Computed values

Task: estimate the VASP (PBEsol with hybrid band edges) result for GaSb–AlSb mixed crystal with 35% AlSb and Si impurities at a density of 10^18.5 cm⁻³ (growth conditions: 700 °C, anion share 0.67).
Answer: log10 of the holes per cm³ 18.49, log10 of the solubility per cm³ 19.30 and supersaturation -0.265 eV

Q: What does VASP (PBEsol with hybrid band edges) give for beryllium-doped BP with a dopant concentration of 10^18.82 cm⁻³, annealed at 700 °C after growth at 1100 °C, an anion share of 0.3 and a hydrogen partial pressure of 10^−1 bar?
A: The log10 of the holes per cm³ is 18.55, the log10 of the compensating charge per cm³ is 13.83, the log10 of the solubility per cm³ is 19.11 and the supersaturation is -0.161 eV.

Q: What does HSE06 defect energies with mass action give for niobium-doped WSe2 with a dopant concentration of 10^20.65 cm⁻³, annealed at 475 °C after growth at 1100 °C, an anion share of 0.62 and a hydrogen partial pressure of 10^−1.5 bar?
A: The log10 of the holes per cm³ is 20.65, the log10 of the solubility per cm³ is 21.03 and the supersaturation is -0.261 eV.

Task: estimate the VASP (PBEsol) result for a crystal of GaAs grown at anion share 0.45 and a temperature of 750 °C, with zinc doping of 10^18.96 per cm³.
Answer: log10 of the holes per cm³ 18.96, acceptor level 0.0212 eV, log10 of the compensating charge per cm³ 12.99 and supersaturation -0.695 eV

Q: What does VASP (PBEsol with hybrid band edges) give for silicon doped with 10^20.16 gallium atoms/cm³ and 10^20.1 tin atoms/cm³ at a growth temperature of 1200 °C?
A: The log10 of the holes per cm³ is 20.16 and the supersaturation is 0.0687 eV.

Q: What does VASP (PBEsol) give for a crystal of GaSb grown at anion share 0.5 and a temperature of 600 °C, with magnesium doping of 10^17.4 per cm³?
A: The log10 of the holes per cm³ is 19.39, the log10 of the compensating charge per cm³ is 14.08 and the supersaturation is -0.526 eV.

Q: What does VASP (PBEsol with hybrid band edges) give for Ge–35% Si alloy with gallium doping of 10^20.37 cm⁻³, grown at 850 °C under a hydrogen partial pressure of 10^−1.5 bar and post-annealed at 650 °C?
A: The log10 of the holes per cm³ is 20.37 and the acceptor level is 0.0204 eV.

Task: estimate the VASP (PBEsol) result for a crystal of GaSb grown at anion share 0.7 and a temperature of 700 °C, with beryllium doping of 10^19.55 per cm³.
Answer: log10 of the holes per cm³ 19.63, log10 of the solubility per cm³ 20.46 and supersaturation -0.453 eV

Q: What does VASP (PBEsol with hybrid band edges) give for GaAs incorporating 30% GaP and 10^18.9 magnesium atoms per cm³, grown at 1000 °C with anion share 0.5 under a hydrogen pressure of 10^−1 bar and subsequently heat-treated at 475 °C?
A: The log10 of the holes per cm³ is 18.83, the acceptor level is 0.0260 eV and the supersaturation is -0.0195 eV.

Q: What does VASP (PBEsol) give for a crystal of WS2 grown at anion share 0.7 and a temperature of 1100 °C, with tantalum doping of 10^20.7 per cm³?
A: The log10 of the holes per cm³ is 20.70, the log10 of the solubility per cm³ is 20.97 and the supersaturation is -0.230 eV.

Q: What does VASP (PBEsol with hybrid band edges) give for SnS–SnSe mixed crystal with 10% SnSe and Na impurities at a density of 10^18.5 cm⁻³ (growth conditions: 300 °C, anion share 0.85)?
A: The log10 of the holes per cm³ is 18.51, the log10 of the solubility per cm³ is 19.60 and the supersaturation is -0.264 eV.

Task: estimate the VASP (PBEsol with hybrid band edges) result for CuScO2 with Mg impurities at 10^20.3 cm⁻³, obtained under growth conditions of T = 1100 °C, anion share 0.5 and Cu share 1.
Answer: log10 of the holes per cm³ 18.64, log10 of the solubility per cm³ 20.64 and supersaturation -0.174 eV

Task: estimate the VASP (PBEsol with hybrid band edges) result for a crystal of ZnTe grown at anion share 0.3 and a temperature of 450 °C, with arsenic doping of 10^17.5 per cm³.
Answer: log10 of the holes per cm³ 17.41, log10 of the compensating charge per cm³ 13.5 and supersaturation -0.0837 eV

Q: What does VASP (PBEsol) give for GaP doped to 10^18.1 cm⁻³ with carbon and heat-treated at 500 °C following growth at 1000 °C in 10^−2 bar of hydrogen with the anion chemical potential a fraction 0 of the way from the anion-poor to the anion-rich limit?
A: The log10 of the holes per cm³ is 18.01, the acceptor level is 0.0392 eV and the supersaturation is 0.394 eV.

Task: estimate the VASP (PBEsol) result for AlAs incorporating 36% GaAs and 10^19.5 beryllium atoms per cm³, grown at 900 °C with anion share 0.65 under a hydrogen pressure of 10^−0.5 bar and subsequently heat-treated at 575 °C.
Answer: log10 of the holes per cm³ 19.50, acceptor level 0.0443 eV, log10 of the compensating charge per cm³ 15.18, log10 of the solubility per cm³ 20.52 and supersaturation -0.493 eV

Task: estimate the DFT code (r2SCAN) result for a crystal of SnSe grown at anion share 1 and a temperature of 650 °C, with silver doping of 10^19.3 per cm³.
Answer: log10 of the holes per cm³ 20.32, acceptor level 0.000865 eV, log10 of the compensating charge per cm³ 15.65 and supersaturation -0.159 eV

Task: estimate the DFT code (r2SCAN) result for Al-doped 4H-SiC (10^17.5 cm⁻³) grown at 2175 °C with an anion share of 1.
Answer: log10 of the holes per cm³ 17.09, acceptor level 0.160 eV, log10 of the compensating charge per cm³ 13.62 and supersaturation -2.21 eV

Q: What does our DFT code (r2SCAN) give for c-BN:Be,O ([Be] = 10^17.9 cm⁻³, [O] = 10^16.95 cm⁻³, growth temperature 1300 °C, anion share 0.9)?
A: The log10 of the holes per cm³ is 17.24, the log10 of the solubility per cm³ is 18.89 and the supersaturation is -0.0223 eV.

Task: estimate the HSE06 defect energies in mass action result for a crystal of GaSe grown at anion share 0.8 and a temperature of 900 °C, with zinc doping of 10^18 per cm³.
Answer: log10 of the holes per cm³ 16.21, log10 of the compensating charge per cm³ 16.02, log10 of the solubility per cm³ 18.11 and supersaturation -0.0448 eV

Task: estimate the VASP (PBEsol with hybrid band edges) result for a crystal of GaAs grown at anion share 0.7 and a temperature of 1000 °C, with beryllium doping of 10^19.15 per cm³.
Answer: log10 of the holes per cm³ 19.15, log10 of the compensating charge per cm³ 17.15, log10 of the solubility per cm³ 20.65 and supersaturation -0.696 eV

Task: estimate the VASP (PBEsol with hybrid band edges) result for germanium containing 10^20.29 gallium atoms per cm³, grown in a 10^−1.5 bar hydrogen atmosphere at 850 °C and then heat-treated at 650 °C.
Answer: log10 of the holes per cm³ 20.29, acceptor level 0.00817 eV, log10 of the compensating charge per cm³ 14.27 and log10 of the solubility per cm³ 20.63

Q: What does VASP (PBEsol with hybrid band edges) give for GaSb–AlSb mixed crystal with 10% AlSb and Zn impurities at a density of 10^18.5 cm⁻³ (growth conditions: 700 °C, anion share 1)?
A: The log10 of the holes per cm³ is 18.50, the log10 of the solubility per cm³ is 20.48 and the supersaturation is -0.893 eV.

Task: estimate the VASP (PBEsol) result for 40% BP-alloyed BAs grown at T = 900 °C and anion share 0.2 with doping levels of 10^19.7 cm⁻³ (Be) and 10^18.8 cm⁻³ (S).
Answer: log10 of the holes per cm³ 19.64, acceptor level 0.0556 eV, log10 of the solubility per cm³ 14.97 and supersaturation 0.447 eV

Q: What does our DFT code (r2SCAN) give for as-grown Si:Ga (Ga concentration 10^19.8 cm⁻³, growth at 900 °C)?
A: The log10 of the holes per cm³ is 19.80, the log10 of the solubility per cm³ is 20.09 and the supersaturation is -0.132 eV.

Task: estimate the VASP (PBEsol with hybrid band edges) result for sodium-doped SnS with a dopant concentration of 10^20.4 cm⁻³, annealed at 275 °C after growth at 700 °C, an anion share of 1 and a hydrogen partial pressure of 10^−2.5 bar (remark: hydrogen from H2 or its compound with the anion, whichever gives it the lower chemical potential).
Answer: log10 of the holes per cm³ 20.40, log10 of the compensating charge per cm³ 16.71, log10 of the solubility per cm³ 20.55 and supersaturation -0.0846 eV

Task: estimate the VASP (PBEsol) result for zinc-doped GaSb with a dopant concentration of 10^19.82 cm⁻³, annealed at 450 °C after growth at 600 °C, an anion share of 0.7 and a hydrogen partial pressure of 10^−1 bar.
Answer: log10 of the holes per cm³ 19.82, log10 of the compensating charge per cm³ 14.46 and supersaturation -0.532 eV

Q: What does our DFT code (r2SCAN) give for MoS2 with 5% WS2, doped with 10^20.6 cm⁻³ Ta and 10^16.3 cm⁻³ O, grown at 1100 °C with anion share 0 and 10^−4 bar of hydrogen, annealed at 675 °C (remark: hydrogen from H2 or its compound with the anion, whichever gives it the lower chemical potential)?
A: The log10 of the holes per cm³ is 20.60, the log10 of the solubility per cm³ is 20.87 and the supersaturation is -0.204 eV.

Q: What does VASP (PBEsol with hybrid band edges) give for beryllium-doped GaP with a dopant concentration of 10^17.05 cm⁻³, annealed at 500 °C after growth at 700 °C, an anion share of 0.45 and a hydrogen partial pressure of 10^−2 bar?
A: The log10 of the holes per cm³ is 17.03, the log10 of the compensating charge per cm³ is 12.78 and the supersaturation is -0.690 eV.

Task: estimate the VASP (PBEsol with hybrid band edges) result for a crystal of CuBr grown at anion share 1 and a temperature of 120 °C, with sodium doping of 10^16.5 per cm³.
Answer: log10 of the holes per cm³ 15.30, acceptor level 0.238 eV, log10 of the compensating charge per cm³ 18.64, log10 of the solubility per cm³ 16.93 and supersaturation -0.0334 eV

Q: What does VASP (PBEsol) give for ZnTe co-doped with 10^20.2 cm⁻³ Sb and 10^17 cm⁻³ Cl and grown at 400 °C with an anion share of 0.3?
A: The log10 of the holes per cm³ is 20.20, the log10 of the compensating charge per cm³ is 15.99 and the supersaturation is 0.658 eV.

Q: What does VASP (PBEsol) give for sodium-doped SnO with a dopant concentration of 10^19.72 cm⁻³, annealed at 250 °C after growth at 300 °C, an anion share of 1 and a hydrogen partial pressure of 10^−2 bar (remark: hydrogen from H2 or its compound with the anion, whichever gives it the lower chemical potential)?
A: The log10 of the holes per cm³ is 19.74, the log10 of the compensating charge per cm³ is 12.01 and the supersaturation is 0.271 eV.

Task: estimate the DFT code (r2SCAN) result for ZnTe, doped with 10^19.5 cm⁻³ Li, grown at 1000 °C with anion share 1.
Answer: log10 of the holes per cm³ 19.68, acceptor level 0.0447 eV and supersaturation -0.520 eV